crystal	symmetry	method	Re(ε) at 633 nm	imaginary part of the relative permittivity at 633 nm
NaSr3Mg8	R3m, rhombohedral	r2SCAN meta-GGA	-15	7.7